Calculations on interstitial N (Nᵢ) in gallium nitride (charge +1, spin 1, about Cs symmetry, nucleus: N with 1 N at 1.26 Å and 2 Ga at 1.96 Å, part of the defect and with the most spin, mean of 2 alike) with PBEsol on HSE06 geometries yield an isotropic ¹⁴N hfcc of 6.96 MHz, a ¹⁴N anisotropic hyperfine constant b (A∥ = a + 2b) of 10.8 MHz, a ¹⁴N quadrupole coupling constant e²qQ/h of 0.64 MHz and a local spin population from Voronoi analysis of 0.743 electrons.